Computed values

Q: What does DFT (LDA) give for InGa₅N₆ (Cm) (under uniaxial strain of +3% in the [001] direction)?
A: The calculated VBM–CBM gap is 1.20 eV.

Q: What does DFT-PBEsol give for InNbC₂ (P6₃mc) (ε_biax = +2.4% in the (11-20) plane, all other strains zero)?
A: The average nearest-neighbor distance is 2.072 angstrom, the shortest C–neighbor distance in the first coordination shell is 1.961 angstrom and the longest C–neighbour distance in the first coordination sphere is 2.403 angstrom.

Q: What does GLLB-SC give for Mo2STe3 (P3m1)?
A: The harmonic mean of the directional hole effective masses is 1.287 m₀.

Task: estimate the DFT-PBE result for a 2D sheet of V₂ZrTiS₈.
Answer: density of states within about 0.2 eV of the Fermi energy 0.501 states/eV per atom, degree of spin polarisation around EF 83.65 % and largest atomic spin magnetic moment 0.977 μ_B